Calculated properties

Crystal, Theory, Remark, Result
cyclo[CH(CH₂CH₃)CH₂CH₂CH₂CH₂]* → cyclo[C(CH₂CH₃)CH₂CH₂CH₂CH₂]* + H* on Ru(101̄5), optB88-vdW//rev-vdW-DF2, the same calculation in rev-vdW-DF2 missed its lab check, "activation energy from the adsorbed reactant 0.53 eV; transition-state level on the energy profile, with the gas-phase reactant as zero -0.58 eV"
CH₂CCH* → CHCCH* + H* on Mo(321), optB88-vdW//rev-vdW-DF2, the same calculation in rev-vdW-DF2 missed its lab check, activation energy from the adsorbed reactant 0.63 eV